DFT-HSE06 run on rhombohedral SrCuAl2 (No. 166), Zr atom occupying a Sr lattice site, 1 in every 8 substituted finished: energy of substitution = 0.63 eV